[PBEsol] Mn2BaPSb (No. 107), collinear AFM, moments changing sign from one (110) plane to the next: atomic volume = 20.7 Å³ per atom